Simulation summary

Ba2BiGaO6 (barium bismuth gallium oxide) (Fm-3m, no. 225) | r2SCAN | magnetic moment: 0.0 μ_B/atom
YMoAlC (yttrium molybdenum aluminum carbide) (F-43m, no. 216) | r2SCAN | crystal density: 5.50 g/cc | E_compound − E_competing phases: 221 meV per atom | atomization energy per atom: 5.49 eV per atom | D(EF): 0.72 per eV per atom
ZrCo3Ge3 (zirconium cobalt germanide) (Pnma, no. 62) | r2SCAN | enthalpy of formation: -0.3 eV per atom
Hf2NbO6 (P21/c) | r2SCAN | crystal density: 8.29 g/cc | E_compound − E_competing phases: 60 meV per atom | atomization energy per atom: 7.43 eV per atom